DFT results

rigid-ion Morse (force field) run on Zn2SnGeO6 [R3] finished: atomic volume = 10.4 Å3/atom
rev-vdW-DF2 run on PbBi2S2Te2 [R3m, no. 160] finished: density = 7.584 g/cm3, average distance from each atom to its closest neighbor = 2.941 Å, lattice constant a = 4.288 Å, unit-cell edge length c = 38.96 Å, d_avg (Bi site to first-shell neighbours) = 3.103 Å [lab value: PbBi2S2Te2 (aleksite, trigonal): density 7.8 g/cm³ (calculated from X-ray cell)]